Computed values

r²SCAN run on InRu6Ti5 in Immm, #71 finished: number of electrons in occupied 3d states per Ti atom = 2.7, DOS-weighted average of E − E_F over occupied Ti 3d states = -2.32 eV, number of electrons in occupied 4d states per Ru atom = 7.4, DOS-weighted average of E − E_F over occupied Ru 4d states = -2.45 eV, number of electrons in occupied 5s states per In atom = 1.1, DOS-weighted average of E − E_F over occupied In 5s states = -6.65 eV
r²SCAN run on ZnCuNi2 in P4/mmm, #123 finished: mean atoms-in-molecules (AIM) charge on Ni = -0.13 e, mean atoms-in-molecules (AIM) charge on Cu = -0.01 e, mean atoms-in-molecules (AIM) charge on Zn = 0.27 e
r²SCAN run on Na3Ac2B3O9 in Amm2, #38 finished: number of electrons in occupied 2p states per O atom = 4.9, occupied O 2p band center relative to the valence band maximum = -2.17 eV
r2SCAN+U+rVV10 run on MnCu2Cs2Cl6 in C2/m, #12 finished: antiferromagnetic ordering temperature = 4.8 K, magnetic transition temperature (MFA) = 10 K, θ_CW = -27 K, magnon bandwidth = 1.9 meV, spin-wave velocity v_sw (maximum) = 1.5 km/s, minimum spin-wave velocity = 0.23 km/s